With DFT (LDA), we obtain for cobalt on the bismuth site in dreyerite (VBiO4) (doped with 25% cobalt) a calculated E_gap (HOMO-LUMO) of 0.000 eV.
Calculations on TaP in I41md with HISS yield a calculated E_gap (HOMO-LUMO) of 0.000 eV.
With TPSSh, we obtain for sulfur on the chlorine site in Cu2Te2O5Cl2 in P-4, #81 (doped with 25% sulfur) (remark: not the ground state) a calculated E_gap (HOMO-LUMO) of 1.139 eV, a net spin magnetic moment per cell of 3 μB and a maximum local spin moment of 0.648 μB.
Calculations on F substituting for C (site 1 of 8) in 24R-SiC in R3m (12.5% F) with WC yield a calculated E_gap (HOMO-LUMO) of 0.000 eV.
Calculations on sulfur on the nitrogen site (site 2 of 4) in In3N2P in P1, #1 (1 in every 16 substituted) with r2SCAN+SOC yield a calculated E_gap (HOMO-LUMO) of 0.000 eV.
With DD-r2SCANH, we obtain for vanadium on the selenium site in CaSeO4 in Cmce, #64 (1 in every 4 substituted) a calculated E_gap (HOMO-LUMO) of 4.721 eV, a net spin magnetic moment per cell of 1 μB and a maximum local spin moment of 0.753 μB.
With PBEsol+D3(BJ), we obtain for Al2In2N3P in Pm, #6 (-2.4% biaxial strain in the (001) plane, indexed on the ordered cell) a calculated E_gap (HOMO-LUMO) of 0.000 eV.
With DFT-HSE06, we obtain for a neutral N vacancy (site 4 of 5) in Ga3Al3N5P in Cm (36-atom cell) a calculated E_gap (HOMO-LUMO) of 0.000 eV.
Calculations on silicon on the gallium site in GaIn5P2As4 in P3m1, #156 (1 in every 4 substituted) with HSE12 yield a calculated E_gap (HOMO-LUMO) of 0.000 eV.
With rVV10, we obtain for copper on the silver site in AgSe2O5 in P-1, #2 (1 in every 4 substituted) a calculated E_gap (HOMO-LUMO) of 0.088 eV.
Calculations on zinc on the copper site (site 2 of 3) in Cu3Ag3P2S8 in P1, #1 (1 in every 6 substituted) with DD-r2SCANH yield a calculated E_gap (HOMO-LUMO) of 1.202 eV, a net spin magnetic moment per cell of 1 μB and a maximum local spin moment of 0.238 μB.
With DFT-r2SCAN, we obtain for In substituting for Si (site 6 of 6) in PdSi3P2 in P1 (1 in 18) a calculated E_gap (HOMO-LUMO) of 0.000 eV.
Calculations on a neutral ruthenium-site vacancy in IrRuNbMg in F-43m, #216 (32-atom simulation cell) with GAM yield a calculated E_gap (HOMO-LUMO) of 0.000 eV.
With r2SCANh, we obtain for vanadium on the tellurium site (site 1 of 3) in alpha-As2Te3 (doped with 8.33% vanadium) (remark: doubtful: the moment doesn't fit the electron count, so bands are partly filled on this k-mesh) a calculated E_gap (HOMO-LUMO) of 0.000 eV, a net spin magnetic moment per cell of 2.5 μB and a maximum local spin moment of 2.416 μB.
Calculations on a neutral selenium-site vacancy (site 1 of 3) in ordered MoSe1.5Te0.5 in R3m, #160 (24-atom simulation cell) with rev-vdW-DF2 yield a calculated E_gap (HOMO-LUMO) of 0.177 eV.
With rVV10, we obtain for the neutral hydrogen interstitial in ordered InTe0.25Se0.375S0.375 in Pm, #6 (32-atom simulation cell) (remark: doubtful: the moment doesn't fit the electron count, so bands are partly filled on this k-mesh) a calculated E_gap (HOMO-LUMO) of 0.000 eV.
With DFT-HSE06, we obtain for vanadium on the polonium site in Rb2PoCl6 in I4/m, #87 (1 in every 4 substituted) a calculated E_gap (HOMO-LUMO) of 2.118 eV, a net spin magnetic moment per cell of 1 μB and a maximum local spin moment of 1.030 μB.
With GW (G0W0@PBEsol), we obtain for a neutral Ge interstitial in PbGe2Br6 in R-3m (36-atom cell) a calculated E_gap (HOMO-LUMO) of 1.411 eV.
With DFT (LDA), we obtain for a neutral O vacancy (4-fold site) in In6ReO12 in R-3 (38-atom cell) a calculated E_gap (HOMO-LUMO) of 0.000 eV.
Calculations on a neutral indium-site vacancy (next to 2 N) in In4NAs3 in P-4m2, #115 (32-atom simulation cell) with DFT-HSE06 (remark: doubtful: the moment doesn't fit the electron count, so bands are partly filled on this k-mesh) yield a calculated E_gap (HOMO-LUMO) of 0.000 eV, a net spin magnetic moment per cell of 2 μB and a maximum local spin moment of 0.809 μB.
Calculations on indium on the mercury site (site 3 of 3) in Hg3SSe2 in Cc, #9 (1 in every 18 substituted) with vdW-DF-cx yield a calculated E_gap (HOMO-LUMO) of 0.000 eV.
Calculations on indium on the germanium site in GeAs2Te4 in R-3m, #166 (1 in every 4 substituted) with DFT-HSE06 yield a calculated E_gap (HOMO-LUMO) of 0.000 eV.
With CAM-B3LYP, we obtain for cobalt on the silicon site in ringwoodite (Mg2SiO4) (1 in every 8 substituted) a calculated E_gap (HOMO-LUMO) of 6.217 eV, a net spin magnetic moment per cell of 5 μB and a maximum local spin moment of 3.279 μB.
Calculations on tantalum on the indium site in thortveitite-type In2Si2O7 (1 in every 6 substituted) with evGW@r2SCAN yield a calculated E_gap (HOMO-LUMO) of 3.359 eV.